DFT results

Crystal, Symmetry, System, Theory, Remark, Lowest Γ-point phonon frequency excluding acoustic modes (imaginary reported as negative) [cm^-1]
graphite (C), P63/mmc, biaxially strained by +3% in the (0001) plane, r2SCAN+rVV10, doubtful, 38.91